Calculated properties

ZrRuSi [P6̄2m] by TM -> mean density of states in a window of roughly ±0.2 eV centred on EF 0.464 states/eV per atom
Sc₅CoGa₄ [P4/mmm], (001)-plane biaxial strain: -1% by GGA-PBEsol -> mean density of states in a window of roughly ±0.2 eV centred on EF 0.452 states/eV per atom, electron spin polarization in an energy window around EF 1.94 %, highest spin moment of any atom 0.765 μ_B, magnetocrystalline anisotropy K per atom (K > 0 for an easy axis) -0.001 meV/atom, magnetocrystalline anisotropy energy per unit volume (positive values favor an easy axis) -0.007 MJ/m³, M_orb for the most magnetic atomic species 0.036 μ_B
NbNi₇ [P6̄m2] by PBEsol+SOC -> mean density of states in a window of roughly ±0.2 eV centred on EF 1.412 states/eV per atom
Mn2CuPb [F-43m] by r²SCAN -> mean density of states in a window of roughly ±0.2 eV centred on EF 0.407 states/eV per atom, average electron speed at the Fermi level 4.868 10⁵ m/s, electron spin polarization in an energy window around EF 21.41 %, highest spin moment of any atom 3.914 μ_B